Calculated properties

## bare AlN(10-10), Cl atom (in CH3AlCl; bonded to Al, and to Al of the surface) of reacted AlMe2Cl (split into CH3AlCl (on Al and N) and CH3 (on Al)), coverage 1.08 per nm²
PBEsol ΔSCF on r²SCAN+rVV10 geometries results
remark: not checked against measurements; other products may be lower
core-level Cl 2p3/2 binding-energy shift (relative to Cl bonded to Al in gaseous AlMe2Cl): -0.64 eV